crystal, symmetry, system, theory, remark, "equilibrium activation energy of diffusion as an interstitial, from its most stable site (W-rich) [eV]", "equilibrium activation energy of diffusion as an interstitial, from its most stable site (C-rich) [eV]"
WC, P-6m2, "dissolved Cd, rich limits set by the pure elements or spontaneous vacancies, ignoring other compounds", PBEsol on r2SCAN geometries, not checked against measurements, 9.60, 10.10